DFT results

We ran r²SCAN+rVV10 on Na2CsPS4 (I-42m, #121) and found that its conduction-band density-of-states effective mass is 0.77 m₀, its effective density of states for electrons at T = 300 K is 1.7e+19 per cm³, its energy of the next conduction band above the lowest one is 1.63 eV, its hole effective mass m_p* is 2.8 m₀, its m_dh* is 5.0 m₀ and its N_v at 300 K is 2.8e+20 per cm³.

We ran DFT-r2SCAN on NaZnMoO4(OH) (Pnma) and found that its conduction-band density-of-states effective mass is 3.8 m₀, its effective density of states for electrons at T = 300 K is 1.9e+20 per cm³, its energy of the next conduction band above the lowest one is 0.00 eV, its hole effective mass m_p* is 2.9 m₀, its m_dh* is 8.3 m₀ and its N_v at 300 K is 6e+20 per cm³.

We ran DFT-r2SCAN on HfRhBi (F-43m) and found that its conduction-band density-of-states effective mass is 0.19 m₀, its effective density of states for electrons at T = 300 K is 2.1e+18 per cm³, its energy of the next conduction band above the lowest one is 1.86 eV, its hole effective mass m_p* is 0.44 m₀, its m_dh* is 1.4 m₀ and its N_v at 300 K is 4.1e+19 per cm³.

We ran DFT-r2SCAN on cesium protactinium fluoride (Cs2PaF7) (C2/c, #15) and found that its conduction-band density-of-states effective mass is 30 m₀, its effective density of states for electrons at T = 300 K is 4.1e+21 per cm³, its energy of the next conduction band above the lowest one is 0.00 eV, its hole effective mass m_p* is 6.1 m₀, its m_dh* is 5.4 m₀ and its N_v at 300 K is 3.2e+20 per cm³.

When rubidium potassium gallium arsenide (Rb2KGaAs2) (Ibam, #72) is calculated with r²SCAN+rVV10, the conduction-band density-of-states effective mass is 0.16 m₀, the effective density of states for electrons at T = 300 K is 1.6e+18 per cm³, the energy of the next conduction band above the lowest one is 0.99 eV, the hole effective mass m_p* is 1.4 m₀, the m_dh* is 2.3 m₀ and the N_v at 300 K is 8.7e+19 per cm³.

When RaSrO4 (C2/m, #12) is calculated with DFT-r2SCAN, the conduction-band density-of-states effective mass is 2.5 m₀, the effective density of states for electrons at T = 300 K is 1e+20 per cm³, the energy of the next conduction band above the lowest one is 0.74 eV, the hole effective mass m_p* is 2.3 m₀, the m_dh* is 5.3 m₀ and the N_v at 300 K is 3.1e+20 per cm³.

When UK2SbO6 (Fm-3m, #225) is calculated with r²SCAN+U, the conduction-band density-of-states effective mass is 4.1 m₀, the effective density of states for electrons at T = 300 K is 2e+20 per cm³, the energy offset of the next same-spin conduction band is 0.15 eV, the m_dh* is 39 m₀, the N_v at 300 K is 6e+21 per cm³ and the separation of the two highest valence bands in the VBM spin channel is 0.79 eV.

When thallium lead hafnium sulfide (Tl2PbHfS4) (C2/c, #15) is calculated with r²SCAN+rVV10, the conduction-band density-of-states effective mass is 0.32 m₀, the effective density of states for electrons at T = 300 K is 4.6e+18 per cm³, the energy of the next conduction band above the lowest one is 0.88 eV, the hole effective mass m_p* is 0.40 m₀, the m_dh* is 0.42 m₀ and the N_v at 300 K is 6.9e+18 per cm³.